First-principles data

When near-interface trivalent silicon (two Si back bonds, one O back bond), SiO$_{2}$ on Si(001) (1.2 Å into the Si from interface 1, total charge 0, reaction: Si-H → bare Si + H on a nearby anion) is calculated with HISS (remark: one path at one site in one model; the products have a lower arrangement; the same calculation in HSE06 missed its lab check), the backward barrier is 0.52 eV and the energy change of the reaction (products minus reactants) is 2.90 eV.

When a Sc–Be defect pair (ScAl–BeAl) in wurtzite AlN (space group P6$_{3}$mc, hexagonal) (charge 0, spin 1/2, about C1 symmetry, nucleus: N with 4 Al at 1.89 to 1.90 Å, 2.87 Å from the atom with the most spin) is calculated with PBEsol on HSE06 geometries, the a$_{iso}$(¹⁴N) is 2.69 MHz, the ¹⁴N dipolar HFCC A$_{dip}$ (A∥ = A$_{iso}$ + 2A_dip) is 3.06 MHz, the quadrupolar coupling constant C$_{Q}$ for nitrogen-14 is 0.27 MHz and the spin density integrated over the atom's Voronoi cell is 0.058 electrons.

We ran optB88-vdW//rev-vdW-DF2 on cyclo[C(CH$_{2}$CH$_{3}$)CH$_{2}$CH$_{2}$CH$_{2}$CH]/NiAl(100) adsorption system (Al-terminated surface) (remark: the same calculation in rev-vdW-DF2 missed its lab check on binding energies) and found that its free energy of adsorption with harmonic vibrational contributions at 200 °C and 10 Pa is -0.46 eV, its free energy of adsorption with harmonic vibrational contributions at 300 °C and 10 Pa is -0.17 eV and its free energy of adsorption with harmonic vibrational contributions at 400 °C and 10 Pa is 0.11 eV.

We ran r²SCAN+rVV10 on Al_Sn in free-standing puckered monolayer SnS and found that its stable charge state at midgap Fermi level is 1 e.

When the band of the C-H stretch of CH bonded to two C and Mo (one mode per cell) at the reacting site before the step C5H5* → C5H4* + H* (earlier: Cp is adsorbed alone) on bare Mo(110) (1.1 nm² cell) is calculated with rev-vdW-DF2, the average bond length for the stretching mode is 1.090 angstrom.

When the reaction Ge-H* + AlMe3 → Ge-Me* + AlHMe2 (ligand's swap with surface hydrogen) on Ge(100)-(2×1)-H with singly H-terminated dimer atoms (lateral cell area of 1.28 nm²) is calculated with r²SCAN+rVV10, the new Ge-C bond length in the product is 1.97 angstrom.

When a Si atom (in C3H9Si; bonded to 3 C, and to O of the surface) of reacted SiMe3Cl (split into C3H9Si (on Cu and O) and Cl (on Cu)) on bare (111) face of Cu$_{2}$O (areal coverage of 0.81 per square nanometer) is calculated with r²SCAN ΔSCF on r²SCAN+rVV10 geometries (remark: not checked against measurements; another termination may be more stable; the surface is metastable, as it has a lower form; includes a rearrangement of the slab; other products may be lower), the Si 2p3/2 binding energy shift relative to Si bonded to 3 C and one Cl in gas-phase SiMe3Cl is -0.62 eV, the initial-state part of the Si 2p3/2 shift relative to Si bonded to 3 C and Cl in gaseous SiMe3Cl is 0.85 eV and the final-state effect in the Si 2p3/2 core-level binding energy shift with respect to Si coordinated to 3 C and Cl in gas-phase TMCS is -1.47 eV.

When Ir replacing Ga (IrGa) in β-Ga$_{2}$O$_{3}$ (Ga site type: 6 × O at mean 2.00 Å, spin polarization 2 μB at q = +2 and 1 μB at q = +1) is calculated with HISS (remark: the host also self-traps holes; such values missed their lab check), the vertical photoluminescence energy for hole capture at charge +1 is 0.57 eV and the vertical optical transition energy for hole ionization at q = +2 is 2.28 eV.

When Ta replacing Hf (TaHf) in hafnium zirconium oxide (HfZrO$_{4}$) (space group Pc, monoclinic) (total spin moment of 1 μB in the -2 charge state and 0 μB in the -3 charge state) is calculated with DD-r²SCAN + one-dimensional multiphonon theory with HSE06 coupling (remark: one charge is never the lowest (negative U); a lower electronic state was found; such values missed their lab check badly, and real capture can be far faster), the direct NMP electron capture cross section, 300 K, charge state -2 is 1.6e-17 cm².

When a Ti atom (bonded to 4 F, and to 3 O of the surface) of intact adsorbed TiF4 on bare α-Al2O3(0001) (coverage 0.73 per nm²) is calculated with r²SCAN+rVV10 (remark: partly dissociated, with a bond stretched by over 18%), the shortest Ti–F bond length is 1.76 angstrom, the Ti-F bond length (max) is 2.08 angstrom, the interatomic distance of the Ti-O bond (adsorbate to substrate) is 2.05 angstrom and the vertical offset Δz from the highest non-H atom of the pre-adsorption surface is 1.4 angstrom.

When the band of the antisymmetric Mo-Cl stretch of Cl bonded to Hf and Mo (mixed with the skeletal bend at Mo bonded to four Cl and two O; one mode per cell) at the reacting site after the step MoCl5 → MoCl4* + Cl* on bare monoclinic HfO2(-111) (1.3 nm² cell) is calculated with r²SCAN+rVV10 (remark: such values missed their lab check in r2SCAN+rVV10; the product may have lower forms; less sure, as it couples to atoms that were held), the ω$_{harm}$ is 314 cm^-1.

We ran r²SCAN+rVV10 on a regular Zr-O bond near the interface of orthorhombic Hf$_{0.5}$Zr$_{0.5}$O$_{2}$(100) on amorphous SiO$_{2}$ (0.6 Å into the orthorhombic Hf0.5Zr0.5O2 from interface 1, total charge 0, reaction: Zr-O + H2O → Zr-OH + H-O) (remark: one path at one site in one model; a route with other bond changes is lower; not checked against measurements) and found that its energy of the transition state with respect to the neutral site plus free H$_{2}$O is -0.02 eV.

When SiHI$_{3}$* → SiHI$_{2}$* + I* on Co/Si-terminated CoSi$_{2}$(110) is calculated with rev-vdW-DF2 (remark: not checked against measurements), the reaction energy for separately adsorbed reactants and products is -1.35 eV.

We ran harmonic transition-state theory on RPBE//rev-vdW-DF2 on the reaction cyclo[CH2CH2CH2CH2CH2]* → cyclo[CH2CH2CH2CH2CH]* + H* on Al/Cu-terminated η2-CuAl(001) (axes b < c < a) (remark: the reactant is unbound in this method, so this means little) and found that its log10 k$_{f}$(200 °C) in s⁻¹ is -2.2, its log10 k$_{f}$(300 °C) in s⁻¹ is 0.3 and its log10 k$_{f}$(400 °C) in s⁻¹ is 2.0.

We ran rev-vdW-DF2 on atomic C on the Si-terminated C49-TiSi2(021) surface (axes a < c < b, 1.2 C atoms/nm², most stable site) (remark: this method missed its lab check on pure metals; the real surface would probably be partly covered by its own adatoms) and found that its E$_{ads}$ = E(slab + C) − E(slab) − [E(CH$_{4}$, gas) − 2 E(H$_{2}$, gas)] is 1.29 eV.

When a bilayer of GaSe-type In2SSe (S-In-In-Se from the bottom) sliding from AbbA BccB to AbbA CaaC stacking (site letters run upward through the stack, cations lowercase and anions uppercase) is calculated with r²SCAN+rVV10, the in-plane lattice constant held at the single-layer value is 3.930 angstrom.

When the band of the bend of NH bonded to two Si (the lower in wavenumber of 2 such; one mode per cell) at the reacting site before the step N-H* + N-Hf(NH2)3* → (N)2Hf(NH2)2* + NH3 (earlier: HfCl4 binds at N-H and loses Cl as HCl, then NH3 replaces the grafted group's Cl with NH2, releasing HCl (three times)) on β-Si3N4(0001) with 6.0 NH2 and 6.0 NH per nm² (1.5 nm² cell) is calculated with PBEsol (remark: such values missed their lab check in r2SCAN+rVV10), the ω$_{harm}$ is 1208 cm^-1.

When the band of the antisymmetric Ru-N stretch of NH bonded to three Ru (2 modes per cell) at the reacting site after the step NH2* → NH* + H* (earlier: NH2 is adsorbed alone) on uncovered (0001) face of ruthenium (A$_{cell}$ = 1.0 nm²) is calculated with r²SCAN+rVV10 (remark: such values missed their lab check in r2SCAN+rVV10; the product may have lower forms), the intensity-weighted centroid of the harmonic frequencies is 466 cm^-1 and the harmonic wavenumber ν̃ of the deuterated analogue (D instead of H) is 424 cm^-1.

We ran r²SCAN + harmonic transition-state theory on the •Si≡C3 defect near the SiO$_{2}$/4H-SiC(1$\bar{1}$00) interface (0.2 Å into the 4H-SiC from interface 1, total charge 0, reaction: Si• + H2O → Si-OH + H) (remark: one path at one site in one model; only H's modes are counted; no tunnelling; not checked against measurements) and found that its forward kinetic isotope effect, k$_{H}$/k$_{D}$, at 125 °C is 7.2 and its forward kinetic isotope effect, k$_{H}$/k$_{D}$, at 400 °C is 3.2.

When interstitial H near the interface of Al2O3 on In0.5Ga0.5As(110) (0.2 Å into the amorphous Al2O3 from interface 2, the lower (110) face of In0.5Ga0.5As against Al2O3, bonded to 1 As at charge +1, bonded to 1 Al + 1 Ga at charge -1) is calculated with TASK (remark: one site in one model; one charge is only metastable; the H stays a proton, with its electrons on the stack's own atoms; the same calculation in HSE06 missed its lab check), the thermodynamic charge transition level ε(+1/0) referenced to the In$_{0.5}$Ga$_{0.5}$As valence band maximum is 1.48 eV.

When an O atom (bonded to 1 In, 1 Ga and 1 Zn at 1.83 to 2.15 Å) in amorphous oxide with a metal composition of In:Ga:Zn = 1:4:1 (melt-quench model no. 8, without defects) is calculated with LAK on r²SCAN geometries (remark: such values missed their lab check; a learned potential made the glass), the ¹⁷O quadrupolar coupling constant C_Q is 4.62 MHz.

When an ordered monolayer of the phosphonic acid C11H25O4P (R-PO(OH)2 → RPO3H* + ½ H2, R = 11-hydroxyundecyl) on clean Al(111) single-crystal surface (molecular coverage 4.84 nm⁻², 1 per periodic cell) is calculated with rev-vdW-DF2 (remark: this kind of calculation missed its lab check; such tilts were far too large), the off-normal tilt of the molecular chains is 35 deg.

We ran r²SCAN-D4/SMD//B3LYP-D4 on wet-chemical oxidation of the Ge-Ge bond in the SiGe model cluster GeH(SiH$_{3}$)$_{2}$-GeH$_{3}$ by aqueous peracetic acid (3 extra explicit waters, c(etchant) = 1 mol/L, oxidation in one step) (remark: this method missed its lab check; the change with temperature is unreliable; B3LYP-D4 and ωB97M-V disagree, so the saddle may be misplaced; ωB97M-V's barriers for Ge and SiGe are far above those from measured etch rates) and found that its lg(k/s⁻¹) per bond from Eyring theory at 80 °C and c(etchant) = 1 mol/L is -2.3.

We ran PBEsol on r²SCAN geometries on the model's 2 W atoms bonded to ten W and one O in the electrode in a stack of amorphous Al$_{2}$O$_{3}$ sandwiched between two W(110) electrodes (remark: atoms' shifts narrowly missed their lab check; one small model of the interface; the stack has a lower, rebuilt form) and found that its average W 4f core-level shift in the initial-state approximation, relative to the mean binding energy inside the electrode is 0.18 eV, its minimum initial-state ΔE$_{B}$(W 4f) relative to the mean E$_{B}$ inside the electrode is 0.15 eV and its maximum initial-state ΔE$_{B}$(W 4f) relative to the mean E$_{B}$ inside the electrode is 0.21 eV.